First-principles data

1. CaLa₂YRu (P4/mmm, no. 123): r²SCAN N(E) within ~0.2 eV of EF 0.977 states/eV per atom, orientationally averaged unscreened plasma frequency 3.117 eV, bare in-plane plasma frequency ωp,ab 3.165 eV, intraband plasma frequency ωp (E ∥ c) 3.018 eV, ⟨ρλ⟩ (orientational average) 19.65 10⁻¹⁶ Ω m², (ρλ)_ab 19.88 10⁻¹⁶ Ω m²
2. Ta₂V₃Mn (R3̄m, no. 166): HSEsol N(E) within ~0.2 eV of EF 0.276 states/eV per atom
3. ZrPtNiGa (P6̄m2, no. 187): HSE N(E) within ~0.2 eV of EF 0.412 states/eV per atom
4. NiAs-type AlAs (P63/mmc), +1% uniaxial strain along [0001]: AM05 N(E) within ~0.2 eV of EF 0.216 states/eV per atom, Fermi-surface average of vF 6.387 10⁵ m/s, energy difference ΔE with respect to the unstrained lattice 0.315 meV/atom, tension-positive uniaxial stress 0.901 GPa
5. Nb3Ru4Ag (I4/mmm), on the lattice of Nb3Ru4Cu: GGA-PBEsol N(E) within ~0.2 eV of EF 0.367 states/eV per atom
6. MnRh2 (C2/m): LDA (remark: not the ground state) N(E) within ~0.2 eV of EF 1.392 states/eV per atom, spin polarization near EF 38.11 %, maximum local spin moment 2.814 Bohr magnetons
7. Zn₄Si (Im3̄m, no. 229): r²SCAN N(E) within ~0.2 eV of EF 0.292 states/eV per atom
8. La4SiGeS2 (I-4m2): r2SCAN+SOC (remark: doubtful: the average over energy may be far from the value at the Fermi level itself, and can even change the other way) N(E) within ~0.2 eV of EF 0.240 states/eV per atom
9. HfTiNbZn (P4mm): GGA-PBEsol N(E) within ~0.2 eV of EF 1.125 states/eV per atom, Fermi-surface average of vF 3.217 10⁵ m/s, VRH shear modulus G 30.64 GPa, polycrystalline Young's modulus (Hill) 84.92 GPa, elastic modulus C11 150.2 GPa, elastic modulus C12 140.3 GPa
10. Pd3B2 (R-3c): HISS+SOC N(E) within ~0.2 eV of EF 0.124 states/eV per atom
11. TiNbC (R-3m): AM05 N(E) within ~0.2 eV of EF 0.670 states/eV per atom
12. Rh₃Zn (P6₃/mmc, no. 194), on the lattice of Cu3Zn: GGA-PBEsol N(E) within ~0.2 eV of EF 1.086 states/eV per atom